{"formula": "Mg9Zn2O10(OH)F", "sg": "P21/m", "xc": "HSE06", "calculated least direct gap [eV]": 5.37}
{"formula": "Na2NiGa6Al20O41", "sg": "C2/m, #12", "xc": "HSE06", "calculated least direct gap [eV]": 2.79}